amorphous SiO2 with 4.1 OH per nm², reaction O-H* + (O)2InMe* → (O)3In* + CH4 (later ligand exchange; following O-H* + InMe3 → O-InMe2* + CH4 and then O-H* + O-InMe2* → (O)2InMe* + CH4; the grafted In is bonded to two O of the surface), 1.45 nm² cell by rev-vdW-DF2//r2SCAN+rVV10 (remark: r2SCAN+rVV10 missed its lab check on barriers; may be largely strain; one patch of a glass that a learned potential made) → E_act, measured from the start of the reaction coordinate 1.39 eV, overall barrier height, largest energy difference between any state and a later, higher one, counting desorption 1.43 eV
Si(111) with one H bonded to every outermost Si atom, etch step (*Si)SiCl3 → *SiCl + SiCl2(g) (SiCl2 leaving), lateral cell area of 1.15 nm² by RPBE//r2SCAN+rVV10 (remark: r2SCAN+rVV10 missed its lab check on barriers) → barrier height 1.71 eV, reverse barrier from the adsorbed products 0.52 eV, maximum energy climb along the path through desorption, from any state to a later one 1.71 eV
2×1-reconstructed Si0.5Ge0.5(100) surface, one H per dimer atom, etch step (*Ge)2Ge(OH)2 + H2O(g) + H2O(g) → (*Ge)Ge(OH)3 + *GeH + H2O(g) (H2O breaking the Ge-Ge back bond, with a second H2O as the proton's relay; once the site has reacted with 1 H2O), lateral cell area of 1.22 nm² by r2SCAN+rVV10 (remark: this method missed its lab check on barriers; a lower path may exist; one random arrangement of the alloy) → activation barrier relative to the adsorbed state 2.19 eV, energy of the TS referenced to the separated reactants 1.12 eV, reverse barrier from the adsorbed products 1.38 eV
TiN (100), bare, reaction butanal → C4H7O* + H* (by C-H scission, with the H going to the surface's N), lateral cell area: 1.16 nm² by optB88-vdW//r2SCAN+rVV10 (remark: r2SCAN+rVV10 missed its lab check on barriers; the path was followed in a higher electronic state) → activation energy from the adsorbed state 1.20 eV, transition-state energy referenced to the reactants at infinite separation -0.19 eV
a-HfO2 with a surface OH coverage of 6.7 per nm², reaction Hf(NEtMe)4 → HfC12H32N4(H)* (in which the surface's O-H bond parts, with what it took from the surface in brackets; Hf(NEtMe)4 = tetrakis(ethylmethylamido)hafnium) at a full inhibitor layer of acetic acid (bound by AcOH + OH* → C2H3O2* + H2O; 6.7 per nm²), less one molecule per cell,, lateral cell area: 1.19 nm² by HSE06-D3(BJ)//r2SCAN+rVV10 (remark: not checked against measurements; crowded by its periodic images; one patch of a glass that a learned potential made) → activation energy from the adsorbed state 0.96 eV
β-Si3N4(0001) with 6.0 NH2 and 6.0 NH per nm², reaction N-H* + B2H6 → N-B2H5* + H2 (first ligand exchange), 1.50 nm² cell by rev-vdW-DF2//r2SCAN+rVV10 (remark: r2SCAN+rVV10 missed its lab check on barriers; a higher saddle may lie on the way; other bonds change too; the saddle covers only a later part of the step) → E_act, measured from the start of the reaction coordinate 1.60 eV, apparent barrier referenced to separated reactants 0.83 eV, reverse barrier from the adsorbed products 1.64 eV
Ru(0001) with 1.0 F/nm² on the terrace, etch step *RuO3 + *F → RuO3F(g) (the Ru is an adatom, and takes F from the terrace), lateral cell area of 1.01 nm² by r2SCAN+rVV10 (remark: not checked against measurements; other bonds change too) → barrier height 0.44 eV
bare Cu(111) slab, reaction PhSH → SH* + C6H5* (PhSH = benzenethiol), lateral cell area: 0.88 nm² by optB88-vdW//r2SCAN+rVV10 (remark: r2SCAN+rVV10 missed its lab check on barriers) → activation energy from the adsorbed state 1.22 eV, transition-state energy referenced to the reactants at infinite separation 0.25 eV
amorphous WO3 with 4.1 × 10¹⁴ OH/cm² (model of W native oxide), reaction Ru(C6H6)(chd) → C12H13Ru* + H* (by C-H scission; Ru(C6H6)(chd) = (benzene)(1,3-cyclohexadiene)ruthenium), lateral cell area: 1.46 nm² by optB88-vdW//r2SCAN+rVV10 (remark: r2SCAN+rVV10 missed its lab check on barriers; a lower path may exist; one patch of a glass that a learned potential made) → activation energy from the adsorbed state 1.59 eV, transition-state energy referenced to the reactants at infinite separation 0.44 eV
glassy SrTiO3, reaction Ti-O + H2O → Ti-OH + H-O of one molecule with one Ti-O bond, one site chosen for a low-lying TS, bond length 1.76 Å, attacked Ti neighbors: 5 O, leaving O neighbors: 1 Ti + 2 Sr, angles to the bond: 96°, 141° by PBE0-D3(BJ) on r2SCAN+rVV10 geometries (remark: barely checked against measurements; a learned potential made the glass; other bonds change too; probably about 0.2 eV too low, to judge by coupled cluster on molecules; the search is unsure in glasses with a metal; includes the molecule's move from another atom, where it may react more easily; the attacked bond doesn't fully break) → ΔE‡ relative to the molecule's lowest minimum beside the bond 0.15 eV
a-Al2O3 with a surface OH coverage of 7.2 per nm², reaction O-H* + Ru(dmbd)(CO)3 → O-Ru(CO)3(dmbd·H)* (Ru(dmbd)(CO)3 = tricarbonyl(2,3-dimethylbutadiene)ruthenium), lateral cell area: 1.11 nm² by r2SCAN+rVV10 (remark: this method missed its lab check on barriers; a lower path may exist; one patch of a glass that a learned potential made; the slab has a lower form) → activation energy from the adsorbed state 1.23 eV, transition-state energy referenced to the reactants at infinite separation 0.25 eV
Sc-substituted GaN(0001) (one Sc at the closest equivalent top-layer position with no bond to the reaction site, surface otherwise H-covered), reaction NH2* + H* → NH3(g) (recombinative desorption) at two neighbouring top atoms (Ga-NH2 and Ga-H), 0.75 ML H coverage, 1.05 nm² surface cell by r2SCAN+rVV10 (remark: this method missed its lab check on barriers; the surface rearranged as it relaxed) → forward activation energy 2.27 eV, reverse barrier from the adsorbed products 0.27 eV, overall barrier height, largest energy difference between any state and a later, higher one, counting desorption 3.05 eV
clean Ge(111)-2×2 adatom surface, reaction SiH4(g) → SiH3* + H* (dissociative adsorption; SiH3 goes to the Ge rest atom and H to the Ge adatom) at an adatom and the nearest rest atom (bare Ge and bare Ge), 1.66 nm² slab cell by rev-vdW-DF2//r2SCAN+rVV10 (remark: r2SCAN+rVV10 missed its lab check on barriers) → activation barrier relative to the adsorbed state 0.92 eV, apparent barrier referenced to separated reactants 0.68 eV, reverse activation energy 1.23 eV, overall activation energy, largest rise from any state to a later one 0.92 eV
unpassivated clean AlN(10-10) surface, reaction GaCl3(g) → GaCl2* + Cl* (dissociative adsorption; GaCl2 goes to the N atom and Cl to the Al atom) at two bonded surface atoms (bare Al and bare N), 1.23 nm² slab cell by ωB97M-V//r2SCAN+rVV10 (remark: r2SCAN+rVV10 missed its lab check on barriers; a higher saddle may lie on the way; the saddle covers only a later part of the step; the saddle may be that of another motion) → activation barrier relative to the adsorbed state 0.09 eV, apparent barrier referenced to separated reactants -3.91 eV, reverse activation energy 0.26 eV